Simulation summary

| compound | symmetry | system | theory | remark | E$_{surf}$ [J/m²] |
|---|---|---|---|---|---|
| tetragonal Hf$_{2}$N$_{2}$Te | I4/mmm, No. 139 | (001) surface | DFT-PBEsol | - | 0.59 |
| trigonal YAl$_{3}$C$_{3}$ | P$\bar{3}$1m, No. 162 | (0001) surface | DFT (r2SCAN) | - | 1.31 |
| cubic PdBi$_{3}$ | Im$\bar{3}$, No. 204 | (211) surface | DFT (r2SCAN) | - | 0.54 |
| Ti3W2N6 | R-3m | (0001) surface | DFT (r2SCAN) | - | 0.05 |
| monoclinic HfTa$_{2}$Nb$_{2}$W$_{12}$Os$_{2}$ | C2/m, No. 12 | (601) surface | DFT (r2SCAN) | - | 3.46 |
| hexagonal ditantalum carbide | P6$_{3}$mc, No. 186 | (10$\bar{1}$0) surface | DFT-PBEsol | - | 3.07 |
| cubic SrPd$_{3}$Ti$_{4}$O$_{12}$ | Im$\bar{3}$, No. 204 | (321) surface | DFT (r2SCAN) | may be polar | 1.22 |
| monoclinic LiHf$_{2}$Ti$_{4}$C$_{3}$S$_{6}$ | C2/m, No. 12 | (001) surface | DFT (r2SCAN) | - | 0.22 |